DFT results

Q: What does PBEsol give for oxygen interstitial in an platinum(111)/amorphous Al<sub>2</sub>O<sub>3</sub>/platinum(111) stack (N = 9.9×10¹³ cm⁻², inside the electrode at 3.9 Å from interface 1) (remark: one site in one model; includes a wider rearrangement of the stack; another form of the defect shifts it differently; only its sign was checked against measurements)?
A: The shift of the electron barrier (positive if the effective work function rises) is 0.09 eV.

Task: estimate the optB88-vdW//rev-vdW-DF2 result for the dissociation of adsorbed CH<sub>2</sub>NH<sub>2</sub> into adsorbed CHNH<sub>2</sub> and H on Si/Ti-terminated C54 TiSi<sub>2</sub>(131) (a < b < c setting) (remark: not checked against measurements).
Answer: reaction energy (each species adsorbed separately) 0.16 eV

Task: estimate the r2SCAN + a Boltzmann size-effect model result for Ti2InC in P63/mmc (averaged over orientations, single crystal with fully diffuse surfaces) (remark: not checked against measurements; its bulk resistivity comes from a calculation that missed its lab check).
Answer: thin-film resistivity at 295 K (5 nm thick) 56.5 μΩ cm, thin-film resistivity at 295 K (10 nm thick) 39.2 μΩ cm, thin-film resistivity at 295 K (20 nm thick) 29.7 μΩ cm and thin-film resistivity at 295 K (50 nm thick) 23.7 μΩ cm

Task: estimate the optB86b-vdW result for an antiparallel bilayer of ZrSe2 on GaSe midway between AbbA BaC and AbbA CbA stacking (anion positions in capital letters, lowest plane first, strained to remove the lattice mismatch) (remark: not checked against measurements; sensitive to the choice of valence shells).
Answer: energy relative to AbbA BaC stacking 4.39 meV per unit cell and interlayer spacing between the facing atomic planes 3.219 Å

Task: estimate the HSE06 result for the Re<sub>Zr</sub> defect in m-ZrO<sub>2</sub> (μ<sub>tot</sub>(q = -1) = 2 μB, μ<sub>tot</sub>(q = -2) = 1 μB, q = -1 in a metastable atomic configuration) (remark: one charge is never the lowest (negative U); the spin is unsure; the host also self-traps holes; such values missed their lab check).
Answer: emission width at 0 K (hole capture at charge -2) 0.48 eV

Q: What does scalar-relativistic MP2 give for an isolated pair of neutral Ca and Mo atoms (lowest electronic state found, relative to the separate atoms) (remark: not checked against measurements)?
A: The interaction energy (0.35 Å apart) is 4067.2 eV, the interaction energy (0.4 Å apart) is 2810.7 eV, the interaction energy (0.45 Å apart) is 2012.5 eV, the interaction energy (0.5 Å apart) is 1484.7 eV, the interaction energy (0.6 Å apart) is 857.2 eV and the interaction energy (0.7 Å apart) is 518.6 eV.

Q: What does r2SCAN+rVV10 give for HNMe2 adsorbed on fluorinated rutile SnO2(110), with 4.7 terminal F and 4.7 bridging F per nm² (coverage 0.78 per nm², intact) (remark: not checked against measurements; the gap nearly closes, so it's sensitive to the cell and method; depends on the slab's thickness)?
A: The adsorption energy (negative if bound) is -1.04 eV.

Q: What does LC-ωPBE-D3(BJ)/SMD//B3LYP-D4 give for neutral aqueous hydrolysis of Ge(SiH<sub>3</sub>)<sub>2</sub>F–SiH<sub>3</sub> (a cluster mimicking SiGe) at the Ge–Si bond (extra explicit H2O: 3, medium: pure water, mechanism: associative) (remark: this method missed its lab check; ωB97M-V's barriers for Ge and SiGe are far above those from measured etch rates)?
A: The Gibbs energy barrier at 25 °C (largest rise from the reactants or any minimum reached first) is 173.2 kJ/mol and the log10 of the Eyring rate per bond in s⁻¹ (25 °C, in pure water) is -17.5.

Q: What does RPBE//rev-vdW-DF2 give for the surface reaction cyclo[CH(SiCl<sub>2</sub>)CHCHCHCH](ads) → cyclo[CH(SiCl)CHCHCHCH](ads) + Cl(ads) on tetragonal MoSi<sub>2</sub>(112) (Si termination) (remark: not checked against measurements; the surface itself rearranges)?
A: The reaction energy (each species adsorbed separately) is -0.25 eV.

Task: estimate the optB88-vdW//rev-vdW-DF2 result for the reaction C2H5* → CH3* + CH2* on Mo/N-terminated β-Mo2N(001) (remark: the same calculation in rev-vdW-DF2 missed its lab check).
Answer: activation barrier from the adsorbed reactant 1.15 eV

Task: estimate the LC-ωPBE-D3(BJ)/SMD//B3LYP-D4 result for the Zr–N hydrolysis step in wet etching of surface-oxidized zirconium nitride by aqueous acid (H<sub>3</sub>O⁺ on the Zr(OH)<sub>3</sub>-NHZr(OH)<sub>3</sub> cluster) (hydrolysis reaction, 3 additional explicit waters, etchant concentration 1 mol/L) (remark: this method missed its lab check; no saddle was found, so a constrained structure stands in for it; includes the metal's uptake of water; the metal may hold too few waters; forms with a further bridge, which can be much lower, were left out).
Answer: Gibbs energy of the transition state relative to the separated reactants (Zr-N breaks, 25 °C) -107.1 kJ/mol

Q: What does rev-vdW-DF2 give for a vacancy of W beside O on Se's site in free-standing monolayer 2H-WSe2 (remark: a lower bound, as the guest's own compounds aren't counted; not checked against measurements)?
A: The formation energy when neutral (W-rich, with O from O2 gas) is 2.24 eV and the formation energy when neutral (Se-rich, with O from O2 gas) is 1.50 eV.

Task: estimate the ωB97X-D3(BJ) result for gaseous SiH3I⁻ (doublet, anion of: iodosilane).
Answer: zero-point energy 0.602 eV, lowest harmonic wavenumber 129 cm-1 and highest harmonic wavenumber 2137 cm-1

Q: What does LAK on r2SCAN geometries give for an O atom (bonded to 3 In and 1 Zn; 1.96 Å from the defect) at an O vacancy (charge +2; the missing O was bonded to 3 In and 1 Zn; nearest metals In at 2.1 Å, In at 2.2 Å, Zn at 2.4 Å, In at 2.8 Å and Zn at 3.5 Å) in amorphous oxide with a metal composition of In:Ga:Zn = 1:1:2 (remark: such values missed their lab check; a learned potential made the glass; includes a lasting rearrangement of the glass)?
A: The quadrupole coupling C_Q of ¹⁷O is -3.49 MHz.

Q: What does r2SCAN give for the Ge<sub>C</sub> defect in 4H-SiC in #186 (4H, C(h) site, q = +1, S = 1/2) (remark: rough, as its electronic state depends on the k-points)?
A: The on-site force constant of Ge (softest direction) is 18.7 eV/Å², the on-site force constant of Ge (intermediate direction) is 23.9 eV/Å² and the on-site force constant of Ge (stiffest direction) is 26.5 eV/Å².

Q: What does r2SCAN+rVV10 give for an N atom (in C8H24N4Ta; bonded to 2 C and Ta; accepting an H bond from O; one of 4 alike) of reacted Ta(NMe2)5 (split into C8H24N4Ta (on O) and C2H6N (on Si)) on dried amorphous SiO2, with strained, exposed Si and 1.4 free OH per nm² (coverage 0.69 per nm²) (remark: one small patch, and a learned potential made the glass; the surface is metastable, as it has a lower form; other products may be lower)?
A: The shortest bond length N-C is 1.46 Å, the longest bond length N-C is 1.47 Å, the bond length N-Ta is 2.04 Å, the hydrogen-bond length from H to its acceptor (accepted from O) is 1.81 Å and the height above the adsorbate-free surface's top heavy atom is 0.6 Å.

Q: What does r2SCAN+rVV10 give for the band of the antisymmetric Hf-Cl stretch of Cl bonded to Hf (one mode per cell) at the reacting site after the step O-H* + HfCl4 → O-HfCl3* + HCl on Ge(100)-(2×1), with one OH and one H on each dimer, and every OH on the same side of the row (1.3 nm² cell) (remark: not checked against measurements; this method's intensities are noisy on Si and Ge, and weak ones by twofold or more; the product may have lower forms)?
A: The infrared intensity (per cell, field normal to the surface) is 10 km/mol.

Task: estimate the HSE06 result for an O vacancy in amorphous Ga-Zn oxide (Ga:Zn = 1:1) (162-atom sample no. 6, Fermi level at the conduction band minimum, against ½O2) (remark: a learned potential made the glass; not checked against measurements).
Answer: formation energy at the most stable site (charge +2) 3.45 eV and formation energy at the most stable site (charge 0) 2.77 eV

Q: What does r2SCAN+rVV10 give for Zn and Si co-doped wurtzite Al<sub>0.67</sub>Sc<sub>0.33</sub>N (2.08% and 2.08% of cation sites, respectively) (zero pressure, one Al<sub>30</sub>Sc<sub>16</sub>SiZnN<sub>48</sub> SQS, single-domain state) (remark: not checked against measurements)?
A: The piezoelectric constant e33 is 2.54 C/m², the piezoelectric constant e31 is -0.73 C/m², the piezoelectric constant e15 is -0.25 C/m² and the piezoelectric constant e31,f of a clamped film is -2.34 C/m².

Q: What does PBEsol give for a single Mo adatom on Cu(100) with Ti in a quarter of its top layer (remark: the adatom is metastable, as it's lower once it enters or rearranges the surface; the added element's arrangement is assumed)?
A: The distance to the nearest Ti atom (at its lowest site) is 2.05 Å, the height above the clean surface's outermost atom (at its lowest site) is 1.30 Å, the Bader charge (at its lowest site) is -0.01 e and the magnitude of its Hirshfeld spin moment (at its lowest site) is 0.08 μB.

Q: What does rev-vdW-DF2 give for the reaction cyclo[CCCCHCHCH]* → CCHCHCHCC* on Si-terminated tetragonal WSi2(112) (remark: this method missed its lab check; the barrier may be too low, as DFT didn't follow the whole path)?
A: The activation barrier from the adsorbed reactant is 2.91 eV.

Q: What does transition-state theory on rev-vdW-DF2//r2SCAN+rVV10 give for the reaction Ru(C6H6)(chd) → Ru(chd)* + C6H6* (Ru(C6H6)(chd) = (benzene)(1,3-cyclohexadiene)ruthenium) at a full inhibitor layer of (dimethylamino)trimethylsilane (bound by SiMe3(NMe2) → SiC5H14N* + ½ H2; 1.9 per nm²) on clean Ru(0001) (at a gas pressure of 10 Pa, in a 1.57 nm² simulation cell) (remark: not checked against measurements; from a constrained structure, not a true saddle; the inhibitors move aside, over an unknown barrier; the top may be a constrained point on the way into the layer; with estimated vibrations)?
A: The log10 of the rate constant of the reaction from the adsorbed state in s⁻¹ (250 °C) is 7.0.

Q: What does PBE0-D3(BJ)//ωB97X-D3(BJ) give for the gas-phase dissociative ionization e⁻ + FeBr2(CO)4 → FeBr(CO)4⁺ + Br + 2 e⁻ (remark: not checked against measurements; a ground state's spin is unsure)?
A: The thermochemical threshold energy at 0 K is 10.19 eV.

Task: estimate the PBE0-D3(BJ)//ωB97X-D3(BJ) result for the gas-phase dissociative ionization e⁻ + TaCl4(NEtMe) → TaCl4⁺ + NEtMe + 2 e⁻ (remark: not checked against measurements).
Answer: thermochemical threshold energy at 0 K 10.31 eV